Simulation summary

formula, space group, case, theory, calculated band gap [eV]
MgY₃Ir₂RhZn₂, No. 38, "(010) face, t_film = 6.2 Å", hybrid DFT (HSE06), 0.00
LiBa₃SrB₃N₆, No. 166, -, HSE12s, 3.31
Na₂Tl₃Br₅, -, "thin (100)-oriented layer, around 13 Å in thickness, indices relative to the ordered structure's axes, outermost Tl exchanged for Ag", hybrid DFT (HSE06), 3.65
SrAlGaS4, I222, -, DFT-LDA, 3.02